First-principles data

formula; symmetry; case; theory; remark; result
an O vacancy near the interface of monoclinic HfO2(001) on amorphous SiO2; -; 0.6 Å into the amorphous SiO2 from interface 1, total charge +2, reaction: H in the O vacancy + H on a nearby anion → the vacancy + H2; HSE06 + transition-state theory with a kT/h prefactor; "one path at one site in one model; not checked against measurements"; "log₁₀ of the forward reaction rate (s⁻¹) including zero-point energy at 125 °C 6.1; log₁₀ of the forward reaction rate (s⁻¹) including zero-point energy at 400 °C 9.1; log10 k_−1 (k_−1 in s⁻¹, reverse step, ZPE-corrected) at 125 °C -4.7; log10 k_−1 (k_−1 in s⁻¹, reverse step, ZPE-corrected) at 400 °C 2.7"
an extra Mg atom in amorphous Na2Si2O5; -; mean over cells' lowest sites; HSE06 on r2SCAN geometries; "not checked against measurements; a learned potential made the glass; a charge between them is left out, as it didn't stay on the guest"; E(2+/0) - E_VBM 4.40 eV
amorphous In-Ga-Zn-O (In:Ga:Zn = 3:1:1); -; "O atom (bonded to 1 In, 1 Ga and 1 Zn; 2.58 Å from the defect) at interstitial H (charge -1; as H on metal; nearest metals In at 1.9 Å, In at 2.0 Å, Zn at 2.7 Å, Ga at 2.9 Å and In at 3.4 Å)"; r2SCAN; "such values missed their lab check; a learned potential made the glass; usually not the lowest form at this charge"; "¹⁷O quadrupolar coupling constant C_Q 5.51 MHz; EFG tensor asymmetry 0.27"
SiH₃N(CH₃)₂* → N(CH₃)₂* + SiH₃* step on a mixed Ni/Si-terminated NiSi(111) slab carrying 2.6 co-adsorbed PF₃ per nm²; -; A = 1.16 nm²; harmonic transition-state theory on optB88-vdW//rev-vdW-DF2; "the same calculation in rev-vdW-DF2 missed its lab check on clean surfaces' barriers; the layer rearranges into a higher form than its reference, and a lower one may exist; an adsorbed state may be short-lived; the saddle has no imaginary mode on a rigid slab; may be too fast, as any rise to the separated fragments isn't counted"; "log10(k_1/s⁻¹), forward step, T = 200 °C 11.4; log10(k_1/s⁻¹), forward step, T = 300 °C 11.7; log10(k_1/s⁻¹), forward step, T = 400 °C 11.9"
titanium silicide (TiSi₂); Fddd; randomly distributed substitutional V on Ti sites, Ti-site fraction 36%, overall site fraction 11.9/100; PBEsol; -; "ρ_calc 4.38 g/cm³; volume dilatation referred to a perfect lattice of as many sites (uncertain by no less than 0.5 percentage points) -3.6 %"
hydrogenated a-SiC containing 42 atom % H (Si₄₀C₄₄H₆₀ supercell); -; reaction Si-H + CH3OH → Si-OCH3 + H2 of one molecule with one Si-H bond, minimum from a search over such bonds; r2SCAN on r2SCAN+rVV10 geometries; "barely checked against measurements; the glass is a bond-switching model; probably about 0.2 eV too low, to judge by coupled cluster on molecules"; ΔE‡ (relative to the separated gas molecule and glass) 1.48 eV
zinc indium gallium oxide (ZnInGaO₄); R3m; point defect Cr_{Ga}, ordered structure, charge state +1, 2 unpaired electrons, free-carrier scattering neglected, defect concentration 1 × 10²⁰ cm⁻³; r2SCAN + T-matrix and Boltzmann transport; "this method missed its lab check on dopants that give free carriers; the defect's scattering is probably a little low; leaves out scattering by the defect's spin or reorientation; the real, disordered material conducts heat much less well"; average phonon-defect scattering rate at 0.5 THz 0.0044 ns⁻¹
OsAl; Pm-3m; Br trapped at a vacancy of Al, Br next to 8 Os and 6 Al; r2SCAN; -; "ħω_min of the three Br normal modes (frozen host) 15 meV; ħω_2 of Br in the frozen host (ω_1 ≤ ω_2 ≤ ω_3) 15 meV; vibrational quantum hν of Br in a rigid host (stiffest of three modes) 15 meV"
H/Si(110) at a coverage of one H on every top-layer Si atom; -; etch step (*Si)(*SiH)2Si• + CH3F(g) → (*Si)(*SiH)2SiF + CH3(g) (the dangling bond taking F from CH3F), in-plane cell area of 1.25 nm²; HSE06-D3(BJ)//r2SCAN+rVV10; not checked against measurements; "energy change on adsorption of the intact reactant (negative if bound) -0.16 eV; energy of reaction for infinitely separated reactants and products -0.78 eV; reaction energy ΔE_r (free reactants to adsorbed products, desorption excluded) -0.92 eV; desorption energy of the gas-phase product 0.13 eV"
the gas-phase protolysis Pt(CH3)2(CO)2 + HCOOH → Pt(HCOO)(CH3)(CO)2 + CH4; -; -; transition-state theory with Eckart tunneling on CCSD(T)//ωB97X-D3(BJ); "the same calculation in ωB97M-V missed its lab check on rates; its basis overbinds saddles with such heavy atoms, so the barrier is probably too low"; "log10 k at 100 °C (high-pressure limit, k in cm³ molecule⁻¹ s⁻¹) -31.1; log10 k at 200 °C (high-pressure limit, k in cm³ molecule⁻¹ s⁻¹) -27.7; log10 k at 300 °C (high-pressure limit, k in cm³ molecule⁻¹ s⁻¹) -25.4; log10 k at 400 °C (high-pressure limit, k in cm³ molecule⁻¹ s⁻¹) -23.7"
a-Ga₂O₃; -; "O atom (bonded to 3 Ga; 2.11 Å from the defect) at interstitial H (charge +1; as a hydroxyl; nearest metals Ga at 2.4 Å, Ga at 2.5 Å, Ga at 2.7 Å, Ga at 3.0 Å and Ga at 3.5 Å)"; LAK on r2SCAN geometries; "such values missed their lab check; a learned potential made the glass; includes a lasting rearrangement of the glass"; ¹⁷O quadrupolar coupling constant C_Q -3.84 MHz
zincblende ZnS(110) surface with one H₂S adsorbed per surface Zn atom and 1/3 of the molecules dissociated to SH + H; -; band of the less bonded S-H stretch of hydrogen-bonded SH2 bonded to Zn (2 modes per cell) at the reacting site before the step S-H* + MoO2Cl2 → S-MoO2Cl* + HCl, simulation cell of 1.2 nm²; r2SCAN+rVV10; not checked against measurements; infrared intensity per cell for polarization perpendicular to the surface 0.2 km/mol
amorphous In-Zn-O with In:Zn = 2:1; -; "Zn atom (bonded to 4 O; 3.74 Å from the defect) at an O vacancy holding two H (charge 0; as two H on metals; the missing O was bonded to 1 In and 2 Zn; nearest metals Zn at 2.0 Å, In at 2.1 Å, Zn at 2.3 Å, In at 3.4 Å and In at 3.4 Å)"; r2SCAN; "not checked against measurements; a learned potential made the glass; with the core hole its sign may differ"; "initial-state Zn 1s core-level shift (CLS) from the mean Zn binding energy in the defect-free film -0.24 eV; initial-state zinc 1s core-electron binding energy minus that of the same atom without the defect -0.04 eV"
Nb in place of one Co atom 3.0 Å below the Co/Si-terminated CoSi(100) surface; -; -; rev-vdW-DF2; this method missed its lab check on pure metals; ΔE_seg (this site minus the equivalent site at 4.3 Å depth) -0.56 eV
surface reaction COH(a) → CO(a) + H(a) on the Si termination of HfSi(210) (unit cell axes b < c < a); -; -; rev-vdW-DF2; -; "breaking O-H bond distance at the TS 1.29 Å; magnitude of the TS imaginary frequency with the slab atoms held fixed 1367 1/cm; transition-state net Bader charge of the adsorbate -1.50 e; zero-point energy correction to the forward activation energy -0.19 eV"
a shorted capacitor of tetragonal (P4mm) PbTiO3 (001) between Au(001) electrodes; -; 17 cation planes thick, ending in TiO2, fcc Au strained to fit the film, abrupt single-domain model; TASK on r2SCAN+rVV10 geometries; "the same calculation in r2SCAN+rVV10 missed its lab check; the electrode is strained by up to 5.7%; sensitive to the k-mesh; a band edge is near the Fermi level in r2SCAN+rVV10, so carriers may spill into the film; includes any change in the interface's bonding"; change in electron Schottky barrier height on polarization reversal (P away from minus toward the electrode) 1.06 eV
Sr/Nb co-substituted Pca2₁ Hf₀.₅Zr₀.₅O₂ (Sr on 6.25% of cation sites, Nb on 12.5% of cation sites); -; fully relaxed, one Hf₁₃Zr₁₃Nb₄Sr₂O₆₄ SQS, uniform shift-across (SA) switching path through Pbcm, O passing through the cation planes; r2SCAN+rVV10; "this method missed its lab check; real films switch at far lower fields"; "intrinsic coercive field from max. dE/dP along the path, forward switching 13.4 MV/cm; intrinsic E_c from the steepest slope of the path (backward) 15.6 MV/cm"
the gas-phase ion-pair formation e⁻ + PtCpMe3 → PtCpMe2⁺ + CH3⁻ + e⁻; -; -; ωB97M-V//ωB97X-D3(BJ); not checked against measurements; thermodynamic threshold energy at 0 K 9.15 eV
defect complex of Sn_Ga and H near the interface of amorphous HfO₂ on amorphous InGa₃Zn₂O₈; -; a-InGa₃Zn₂O₈ side of interface 1, d = 1.2 Å; r2SCAN; "one site in one model; one charge is only metastable; includes a wider rearrangement of the stack; the same calculation in HSE06 missed its lab check"; E(+2/+1) − E_V, with E_V of amorphous InGa₃Zn₂O₈ 4.34 eV
clean (110) surface of molybdenum; -; "band of the up-and-down vibration of H bonded to three Mo (mixed with the in-plane vibration of H bonded to three Mo; 3 modes per cell) at the reacting site after the step SiH2* → SiH* + H* (earlier: SiH4 dissociates at its bond to H, then the fragment gives H to the face), simulation cell of 1.1 nm²"; rev-vdW-DF2; "not checked against measurements; the product may have lower forms"; infrared intensity per cell for polarization perpendicular to the surface 0.2 km/mol
ferroelectric LiNbO₃; R3c; point defect Ir_{Li}; HSE06; -; "shortest Ir–O bond length, q = +6 1.80 Å; Ir off-site displacement, q = +6 0.22 Å; shortest Ir–O bond length, q = +5 1.88 Å; Ir off-site displacement, q = +5 0.22 Å; shortest Ir–O bond length, q = +4 1.87 Å; Ir off-site displacement, q = +4 0.23 Å"
o-HfO₂; Pca2₁; Sc_{Hf}-Zr_{Hf} associate, charge 0, spin 1/2, about C1 symmetry, nucleus: O with 3 Hf at 2.02 to 2.21 Å, 2.59 Å from the atom with the most spin; HSE06; the electron may be partly the host's own; PAW-sphere p spin population of the atom 0.069 electrons
an O vacancy near the interface of Al2SiO5 on GaN(0001); -; 1.1 Å into the amorphous Al2SiO5 from interface 2, the N face, (000-1), of GaN against Al2SiO5, total charge +1, reaction: H in the O vacancy → the vacancy + H on a nearby anion; r2SCAN; "one path at one site in one model; may include a change elsewhere in the stack; only H's modes are counted; not checked against measurements"; "zero-point energy correction to the forward activation energy, with hydrogen -0.057 eV; ΔZPE of the forward barrier for D -0.040 eV; zero-point correction to the reverse barrier with hydrogen -0.159 eV; ZPVE correction to the reverse reaction barrier with D -0.112 eV; zero-point energy of the products minus that of the reactants, with hydrogen 0.102 eV; ΔE_ZPE (reaction, D) 0.072 eV"
orthorhombic Pca2₁ Hf₀.₅Zr₀.₅O₂; -; (011)-oriented film at -2% epitaxial strain, biaxial, one Hf₁₆Zr₁₆O₆₄ special quasirandom structure, uniform switching in which polar layers become spacers and vice versa; r2SCAN+rVV10; "this method missed its lab check; real films switch at far lower fields"; "intrinsic coercive field from max. dE/dP along the path, forward switching 13.1 MV/cm; intrinsic E_c from the steepest slope of the path (backward) 13.1 MV/cm"